Simulation summary

Calculations on LiCd2ScTe4 (lithium cadmium scandium telluride) (space group I-42m) with DFT-PBEsol yield an electron effective mass of 0.47 electron masses.
Calculations on BrCdCl2Rb (space group P4/mmm) with DFT-HSE06 yield an electron effective mass of 0.24 electron masses.